First-principles data

- Pd13Si2 (P-1, triclinic): r2SCAN meta-GGA V/N 15 Å3/atom
- Ta5Ge3 (I4/mcm, tetragonal): r2SCAN meta-GGA formation energy -0.4 eV per atom
- Ag2In2Te3S (C2, monoclinic): the study of doping limits (r²SCAN+rVV10, against HSE06's band edges) E_CBM − E_pin for n-type doping 0.15 eV, lowest Fermi level attainable by p-type doping, referenced to the VBM 0.00 eV
- AcIr2In2 (P4/nmm, tetragonal): r2SCAN meta-GGA formation energy -0.5 eV per atom
- InMo4O6 (P4/mbm): r2SCAN meta-GGA K0 172 GPa
- Sc6Ga2O (Fm-3m, cubic), (100) surface: r2SCAN meta-GGA (remark: on the Sc4O side of (100), with the saddle 0.14 eV below the gas) kinetic barrier to dissociative adsorption of H2 gas with the r2SCAN meta-GGA 0 eV
- U3Pt5Si (Ima2): r2SCAN meta-GGA formation energy -0.9 eV per atom
- Hf5Al3N (P63/mcm, hexagonal), (21-30) surface: r2SCAN meta-GGA γ_surf 2.2 J/m2
- Ca(SeH)I (P63mc): r²SCAN+rVV10 formation energy -1.2 eV per atom
- MgZn3Te4 (I-42m, tetragonal): r²SCAN+rVV10 hydrogenic donor binding energy 22.1 meV, aB* of a hydrogen-like donor 34.2 Å, static permittivity εs in the screened Coulomb potential of a point charge 9.5
- Mg2Ti7O15 (P21/m, monoclinic): r2SCAN meta-GGA V/N 11 Å3/atom
- defect chalcopyrite CdGa2Te4 (I-4): HSE06 hybrid DFT calculated Eg 2.0 eV
- Hf2Nb2C3 (C2/m, monoclinic): r2SCAN meta-GGA K0 217 GPa
- Y2Zr2N3 (Cm, monoclinic): r2SCAN meta-GGA V/N 15 Å3/atom
- Ge3AsTe6 (P21/m, monoclinic): r²SCAN+rVV10 E_exf 28.7 meV/Å², exfoliation energy without dispersion correction 9.44 meV/Å²
- SmCuAl (P-62m): r2SCAN meta-GGA average formation energy E_f for a vacancy set 1.40 eV
- Mg15AuHf8O32 (P1): HSE06 hybrid DFT calculated Eg 2.0 eV
- L10 FeNi (P4/mmm): r2SCAN meta-GGA net transport spin polarization along the majority-spin direction 38 %, smallest principal plasma frequency 7.18 eV, ħω_p (largest principal component) 7.52 eV, resistivity–mean free path product 6.5 10⁻¹⁶ Ω m², resistivity–mean free path product along the most favorable axis 6.1 10⁻¹⁶ Ω m², resistivity scaling figure of merit ρ0 × λ (worst axis) 7.4 10⁻¹⁶ Ω m²
- Ga26AlN27 (Fm-3m): r²SCANh formation energy -0.2 eV per atom
- CuCr2O4 (I41/amd): r²SCAN+rVV10 ρ 5.53 g/cm3, ΔE vs. competing phases 11 meV atom⁻¹, crystal binding energy relative to isolated atoms 5.28 eV per atom; vs measured: density 5.4 g/cm³ (tetragonal, 298 K)
- Nb2MnFe3 (P63/mmc): r2SCAN meta-GGA ΔE for the lowest-energy site swap of two unlike atoms 0.16 eV
- NaTlBaO3 (C2/c): HSE06 hybrid DFT calculated Eg^dir 2.41 eV, calculated energy gap including spin-orbit interaction 2.40 eV
- LiSr2Si3 (Fddd, orthorhombic): r2SCAN meta-GGA K0 48 GPa
- Sc3RuC4 (Immm, orthorhombic): r2SCAN meta-GGA ρ 5.13 g/cm3, ΔE vs. competing phases -93 meV atom⁻¹, crystal binding energy relative to isolated atoms 6.69 eV per atom, density of states at the Fermi energy 0.33 per eV per atom